{"formula": "hexagonal BN", "case": "magnesium–carbon complex (Mg_B–C_B), at the measured lattice, charge -1, spin 1/2, about C1 symmetry, nucleus: B with 3 N at 1.40 to 1.49 Å, 2.46 Å from the atom with the most spin", "xc": "r²SCAN on HSE06 geometries", "remark": "this charge is never the stable one", "quadrupole coupling eQVzz/h of ¹¹B [MHz]": 2.94, "net spin on the atom (in its Voronoi cell) [electrons]": 0.113}